Within GGA-PBEsol, Mn3PtN (space group P-4m2) is found to have a DOS within ~0.4 eV of EF of 0.812 states/eV per atom, a VRH shear modulus G of 105.5 GPa, a polycrystalline Young's modulus (Hill) of 265.0 GPa, a C11 of 350.5 GPa, a C12 of 80.88 GPa and a C13 of 104.7 GPa. CaAgSi3 (space group I4mm) was studied in optB86b-vdW, where its DOS within ~0.2 eV of EF equals 0.222 states/eV per atom. Ca3MgSe4 (space group Imm2) was studied in GGA-PBEsol, where its volume equals 29.3 Å³/atom. NaLiTa2S4 (space group P-3m1) was studied in PET-MAD-S 1.6 (machine-learned potential), where its C44 equals 51.03 GPa, its Voigt-Reuss-Hill Poisson ratio ν_VRH equals 0.224, its longitudinal wave velocity of the polycrystalline aggregate equals 4.911 km/s, its polycrystalline shear wave velocity equals 2.928 km/s and its θD^el equals 377.3 K. Within HSE, Hg2Pd3 (space group C2/m) is found to have a DOS within ~0.2 eV of EF of 0.324 states/eV per atom. Within GGA-PBEsol, BaV2PdO8 (space group P-3) (remark: without LO-TO splitting) is found to have a highest-frequency Γ mode without LO–TO splitting of 930 cm-1. LiLa2AuO2Se2 (space group P-4m2) (+2.4% biaxial strain in the (001) plane) was studied in r²SCAN, where its elastic strain energy equals 8.823 meV/atom and its half-trace of the in-plane stress tensor (compression negative) equals 2.944 GPa. Within rMS-RPBEl, chalcopyrite BeGeN2 is found to have an average electron effective mass of 0.37 m_e. Ga5AlP6 (space group P31m) (on the lattice of Ga5AlAs6) was studied in r²SCAN-L, where its calculated Eg (direct) equals 1.254 eV. KAlTe2 (space group C2) was studied in vdW-DF3-opt1, where its calculated E_gap equals 2.15 eV. Within r²SCAN, Mn2CoGe (space group F-43m) (-3% biaxial strain in the (001) plane, other dimensions held) (remark: doubtful: the run may have ended in a false, metastable or unconverged electronic or spin state) is found to have a lowest zone-center optical phonon frequency (negative if imaginary) of 181.7 cm-1. Within r²SCAN, Ga3BP4 (space group P-4m2) (+2.25% biaxial strain in the (001) plane) is found to have an elastic strain energy of 9.915 meV/atom and a half-trace of the in-plane stress tensor (compression negative) of 3.809 GPa. Within LDA, RuAu3 (space group Pm-3m) is found to have a K0 of 222 GPa. Within MACE-MPA-0 (machine-learned potential), ZrPtAg (space group I4mm) (remark: without LO-TO splitting) is found to have a highest-frequency Γ mode without LO–TO splitting of 185 cm-1. Ba2ZnO2Br2 (space group C2/m) was studied in optB86b-vdW (remark: doubtful: it includes the strain energy of another functional's geometry), where its formation energy equals -2.43 eV/atom. Within GGA-PBEsol, La2PtCuZn4 (space group Amm2) is found to have a bulk resistivity at room temperature of 43.6 micro-ohm cm.